With r²SCAN ΔSCF on r²SCAN+rVV10 geometries, we obtain for a Hf atom (bonded to 4 N, and to O of the surface) of intact adsorbed Hf(NMe2)4 on amorphous HfO2 surface with OH at an areal density of 6.7 nm⁻² (0.84 nm⁻² coverage) (remark: its lab check passed, but had no case like this; one small patch, and a learned potential made the glass; at best metastable, as a reacted form is lower; a bond of the surface opens; less sure for a transition metal in a compound) a core-level Hf 4f7/2 binding-energy shift (relative to the substrate's own line) of -0.44 eV, an initial-state part of the Hf 4f7/2 shift (relative to the substrate's own line) of -0.53 eV and a final-state (screening) part of the Hf 4f7/2 shift (relative to the substrate's own line) of 0.09 eV.